Simulation summary

Crystal  Symmetry  Theory  Computed smallest direct gap [eV]
tetragonal Ge  #96  GFN1-xTB (tight binding)  0.597